Computed values

r2SCAN+rVV10 run on hydroxylated m-HfO2(-111) slab with 2.3 singly coordinated and 2.3 bridge-bonded OH groups per nm² of surface, surface O atom (bonded to 3 Hf, and to Ni of the adsorbate; 1.2 Å below the adsorbate-free surface's top heavy atom) beside the adsorbed product of the step Ni(CO)4 → Ni(CO)3* + CO, at a coverage of 0.76/nm² (remark: the product may have lower forms) finished: min. O-Hf bond distance = 2.10 Å, O-Hf bond length (max) = 2.29 Å, surface–adsorbate O–Ni bond length = 2.02 Å
PBEsol on HSE06 geometries run on HfZrO4 (Pc), Sr on Hf's site next to Ta on Hf's site, polar orthorhombic phase, Hf and Zr in alternate (001) planes, charge 0, spin 1/2, about C1 symmetry, nucleus: O with 1 O at 2.08 Å, 2 Zr at 2.20 to 2.33 Å and 2 Hf at 2.21 to 2.24 Å, 2.08 Å from the atom with the most spin (remark: this charge is never the stable one) finished: isotropic hyperfine interaction with the oxygen-17 nucleus = -51.7 MHz, ¹⁷O dipolar hyperfine coupling T (A∥ = a_iso + 2T) = -54.8 MHz, quadrupolar coupling constant χ of oxygen-17 = -4.97 MHz, spin-up minus spin-down electron count in the atom's Voronoi cell = 0.345 electrons
ωB97M-V/SMD//B3LYP-D4 run on Si–O bond cleavage in Si(OH)3-OHf(OH)3 (hafnium silicate cluster model) by H3PO4 in aqueous solution, 3 added explicit waters, c(etchant) = 1 mol/L, along the associative path (remark: this method missed its lab check; the metal has fewer neighbors than in many solids, so may react far more easily than its film; the metal may hold too few waters; forms with a further bridge, which can be much lower, were left out) finished: gas-phase electronic contribution to ΔG‡ at 25 °C = 84.7 kJ mol⁻¹, implicit solvation contribution to the free energy barrier at 25 °C = -14.9 kJ mol⁻¹, zero-point vibrational energy (ZPVE) contribution to the Gibbs energy of activation at 25 °C = -0.1 kJ mol⁻¹, thermal enthalpy component of the free energy barrier at 25 °C = -2.1 kJ mol⁻¹, −TΔ‡S (25 °C) = 6.3 kJ mol⁻¹
harmonic transition-state theory on optB88-vdW//rev-vdW-DF2 run on decomposition step of surface-bound cyclic C(CH2CH3)(SiH3)CHCHCHCH to cyclic C(CH2CH3)(SiH2)CHCHCHCH plus adsorbed H on Co/Si-terminated CoSi2(110) (remark: the same calculation in rev-vdW-DF2 missed its lab check on barriers; the barrier may be too low, as DFT didn't follow the whole path; it probably has a faster way to split) finished: log10 k_fwd (s⁻¹) at 200 °C = 2.8, log10 k_fwd (s⁻¹) at 300 °C = 4.4, log10 k_fwd (s⁻¹) at 400 °C = 5.5, log10(k_rev/s⁻¹) at 300 °C, per site at unit coverages = -0.9, log10 of the reaction probability per incident gas molecule at 300 °C = -2.2
RPBE + harmonic transition-state theory on rescaled r2SCAN geometries and vibrations run on Mo2C (Pbcn, No. 60), O(i) migration, parallel to [001], where diffusion is fastest, H2O and H2 partial pressures of 1 bar each, dilute-solution approximation, ignoring compound formation (remark: not checked against measurements; the lowest interstitial has a host atom off its site, which may take a high barrier to reach; in the undisturbed crystal it would dissolve less, bind to vacancies more strongly and perhaps move faster; reaching this path from the most stable site may cost more) finished: common logarithm of the permeability coefficient in atoms per metre per second at 100 °C = -22.8, common logarithm of the permeability coefficient in atoms per metre per second at 400 °C = -3.8, common logarithm of the permeability coefficient in atoms per metre per second at 800 °C = 5.1
r2SCAN on HSE06 geometries run on diamond cubic Si (Fd-3m, No. 227), substitutional tungsten impurity, charge -1, spin 1/2, about D2d symmetry, nucleus: W with 4 Si at 2.41 Å, part of the defect and with the most spin finished: spin-up minus spin-down electron count in the atom's Voronoi cell = 0.908 electrons
harmonic transition-state theory on optB88-vdW//rev-vdW-DF2 run on reaction Mo(C6H6)2* → Mo(cyclo[CCHCHCHCHCH])(C6H6)* + H* on Si-terminated tetragonal MoSi2(112) (remark: the same calculation in rev-vdW-DF2 missed its lab check on barriers; the barrier may be too low, as DFT didn't follow the whole path; the barrier may be far too high, as the top wasn't joined to the reactant; no saddle, as the path falls straight to the products) finished: log10 k_fwd (s⁻¹) at 200 °C = 7.2, log10 k_fwd (s⁻¹) at 300 °C = 8.2, log10 k_fwd (s⁻¹) at 400 °C = 8.8, log10(k_rev/s⁻¹) at 300 °C, per site at unit coverages = -11.8, log10 of the reaction probability per incident gas molecule at 300 °C = -0.1
HSE06 run on an O vacancy with added N near the interface of amorphous Al2O3 on β-Ga2O3(-201), 0.7 Å into the amorphous Al2O3 from interface 2 (remark: one site in one model) finished: total spin magnetization in charge state +2 = 1 μB, nearest-neighbor distance of the N atom, to O, charge state +2 = 1.383 Å, IAO partial charge on N (charge state +2) = -0.32 e, peak single-atom spin from Hirshfeld population analysis, on N, in the +2 charge state = 0.61 μB